Calculated properties

Calculations on pyrite-type nickel diarsenide [Pa-3, #205] with DFT (r2SCAN) yield a bulk modulus K of 127 GPa.